We ran RPBE on rescaled r2SCAN geometries on a free-standing 1.4 nm thick (110) film of Ta [Im-3m] (6 atomic layers, 300 K, current along [1-1-1]) (remark: not checked against measurements) and found that its width-normalised ballistic conductance for a chemical potential shift of -0.2 eV is 25.5 G₀/nm, its width-normalised ballistic conductance for a chemical potential shift of -0.1 eV is 24.2 G₀/nm, its width-normalised ballistic conductance for a chemical potential shift of +0.1 eV is 23.8 G₀/nm and its width-normalised ballistic conductance for a chemical potential shift of +0.2 eV is 22.3 G₀/nm.

We ran PBEsol ΔSCF on r2SCAN+rVV10 geometries on a surface O atom (bonded to Si, and to Hf of the adsorbate; 0.3 Å below the adsorbate-free surface's top heavy atom) beside the adsorbed product of the step O-Hf(NEtMe)3* + MeNH2 → O-Hf(NHMe)(NEtMe)2* + HNEtMe (earlier: Hf(NEtMe)4 binds at O-H and loses NEtMe as HNEtMe) on α-cristobalite SiO2(101) with 4.9 Q³ silanols/nm² (areal coverage of 0.61 per square nanometer) (remark: its lab check passed, but had no case like this; the product may have lower forms) and found that its O 1s binding energy (referenced to the vacuum level of the adsorbate-free surface, calibrated to one measured line) is 536.37 eV and its oxygen 1s core-electron binding energy shift (ΔCEBE) from the same level in the substrate is -1.57 eV.

We ran r2SCAN+rVV10 on tetragonal (P42/nmc) ZrO2 with Mg on 6.25% of the cation sites and compensating vacancies on 3.12% of the O sites (clamped to the polar phase's (001) plane at +2% biaxial strain, in its own lowest orientation, one quasi-random Zr30Mg2O62 cell) (remark: the tetragonal cell is distorted, and is tetragonal only on average) and found that its mass density is 5.644 g/cc.

We ran r2SCAN+rVV10 on the reaction Si-H* + SiH2Cl2 → Si-SiH2Cl* + HCl (ligand exchange on a hydrogen-ended surface) on H/Si0.5Ge0.5(100)-(2×1) with 1 H on every dimer atom (lateral cell area of 1.22 nm²) (remark: one random arrangement of the alloy) and found that its ΔE_ZPE of the intrinsic activation barrier (adsorbed state → TS) is -0.08 eV, its ZPE(TS) − ZPE(separated reactants) is -0.06 eV, its zero-point correction to E_ads before reaction is 0.02 eV and its ZPE contribution to the overall reaction energy, with reactants and products both at infinite separation is -0.06 eV.

When HfO2 (polar orthorhombic, No. 29) doped with La and Mo on 12.5% and 6.25% of the cation sites respectively (σ = 0, Hf26La4Mo2O64 SQS (one configuration), lowest path found for P reversal of 32 f.u., no constraint on the path) is calculated with r2SCAN+rVV10, the volume per cation at the transition state is 34.95 Å³ and the computed band gap (at the transition state) is 2.3 eV.

When the protolytic elimination of HBr from TaBr5 + CH3OH to form Ta(CH3O)Br4 in the gas phase is calculated with ωB97X-D3(BJ), the Δ_rS(298 K, 1 bar) is 5.8 J/(mol K) and the zero-point vibrational energy contribution to the heat of reaction is -10.0 kJ mol⁻¹.

We ran optB86b-vdW on r2SCAN geometries on W_i in Nb2N [P-31m] (remark: not checked against measurements; a lower, disordered structure isn't counted; it pushes an atom of N off its site) and found that its solution energy of W relative to bulk W is 7.43 eV.

When a surface Si atom (bonded to 3 Si, and to C of the adsorbate; 0.2 Å below the adsorbate-free surface's top heavy atom) beside reacted AlMeCl2 (split into AlCl2 (on Si) and CH3 (on Si)) on bare Si(100), with buckled dimers (p(2×2)) (coverage 0.85 per nm²) is calculated with r2SCAN on r2SCAN+rVV10 geometries (remark: other products may be lower), the Bader effective charge of silicon in the ground state is 0.81 e and the Q_Bader of Si (final state, incl. core-hole charge) is -0.61 e.

When slip by 1/2[110] on the (001) plane in Pt3Ti [Pm-3m] (glide plane in the 1.96 Å interlayer gap) is calculated with PBEsol on r2SCAN geometries (remark: not checked against measurements), the unstable stacking-fault energy, relaxed only along the normal is 1015 mJ/m² and the generalised stacking fault energy at complete slip, with relaxation restricted to the normal direction is -12.2 mJ/m².

We ran PBEsol on r2SCAN+rVV10 geometries on Ruddlesden-Popper Sr2TiO4 with 2 La for Sr and 2 Al for Ti in 4 formula units (lowest arrangement found, stress-free, space group Pmma, the ideal Ruddlesden-Popper cell's axes a ≤ b) (remark: not checked against measurements) and found that its average lanthanum Born charge along a is 3.90 e, its ⟨Z*_bb⟩ of La is 3.90 e, its average Born effective charge of La along the c axis is 4.11 e, its average strontium Born charge along a is 2.41 e, its ⟨Z*_bb⟩ of Sr is 2.41 e and its average Born effective charge of Sr along the c axis is 2.73 e.

We ran rev-vdW-DF2 on Mo(CH3NCH2)(N(CH3)2)3 adsorbed on Mo/N-terminated β-Mo2N(001) and found that its minimum bond length from adsorbed-species molybdenum to surface nitrogen is 2.15 angstrom, its shortest Mo_ads–Mo_surf distance is 2.63 angstrom, its minimum bond length from adsorbed-species carbon to surface molybdenum is 2.37 angstrom, its minimum bond length from adsorbed-species hydrogen to surface molybdenum is 2.03 angstrom, its minimum bond length from adsorbed-species nitrogen to surface molybdenum is 2.14 angstrom and its molybdenum–carbon bond length in the adsorbate is 2.24 angstrom.

When an O atom (bonded to 3 In and 1 Zn; 3.89 Å from the defect) at interstitial H (charge +1; as a hydroxyl; nearest metals Zn at 2.3 Å, Zn at 2.4 Å, In at 2.6 Å, In at 2.6 Å and In at 2.8 Å) in amorphous oxide with a metal composition of In:Ga:Zn = 3:1:2 is calculated with LAK on r2SCAN geometries (remark: such values missed their lab check; a learned potential made the glass), the ¹⁷O QCC (C_Q) is -1.86 MHz.

When a stack of MoSe2, MoSe2 and WSe2 (bottom to top) in AbA CaC BcB stacking (sites lettered from the bottom, anions in capitals, strained to a common lattice) is calculated with optB86b-vdW (remark: not checked against measurements), the vertical distance between the adjacent surface atomic planes of layers 1 and 2, counted from the bottom is 3.167 angstrom and the vertical distance between the adjacent surface atomic planes of layers 2 and 3, counted from the bottom is 3.180 angstrom.

We ran RPBE//r2SCAN+rVV10 on the reaction MoCp2H2 → MoH(C5H5)2* + H* (MoCp2H2 = bis(cyclopentadienyl)dihydridomolybdenum) on clean C54-TiSi2(001) surface (slab cell with a surface area of 1.57 nm²) (remark: r2SCAN+rVV10 missed its lab check on barriers; a higher saddle may lie on the way; the adsorbed molecule has a nearly broken bond; the slab has a lower form) and found that its activation energy from the adsorbed state is 0.34 eV.

We ran rev-vdW-DF2//r2SCAN+rVV10 on the reaction H* + H* → H2(g) (recombinative desorption) at neighbouring atoms of two dimers in one row (Si-H and Si-H) on 2×1 H/Si(001) surface with one Ga atom dimerized with the first atom (Ga left uncapped by H, simulation cell 2.36 nm² in area) (remark: r2SCAN+rVV10 missed its lab check on barriers) and found that its energy barrier is 2.03 eV, its ΔE‡_rev (adsorbed products) is -0.08 eV and its overall activation energy, largest rise from any state to a later one, with desorption included is 2.19 eV.

When a first-layer C_Si antisite with one dangling bond and three C nearest neighbors close to the SiO2 interface on the polar surfaces of 4H-SiC (model 4) (0.9 Å into the 4H-SiC from interface 1, the Si face, (0001), of 4H-SiC against SiO2, total charge 0, reaction: C-H + H2O → C-OH + H2) is calculated with HISS + transition-state theory with a kT/h prefactor (remark: one path at one site in one model; the products have a lower arrangement; not checked against measurements), the base-10 logarithm of the reverse rate constant (s⁻¹) including zero-point energy at 125 °C is -14.0 and the base-10 logarithm of the reverse rate constant (s⁻¹) including zero-point energy at 400 °C is -2.8.